1. germanium, C substitutional complexed with a C substitutional, net magnetization 1 μB (q = -1), 0 μB (q = -2): DD-r2SCAN (remark: the spin is unsure; the pair isn't bound at some charges; such barriers missed their lab check, and real ones can be far lower) height of the crossing point above the initial-state minimum in the configuration coordinate diagram, electron capture at q = -1 0.00 eV, Marcus electron-capture barrier, q = -1 0.00 eV, hole capture barrier from Marcus theory (initial charge state -2) 0.56 eV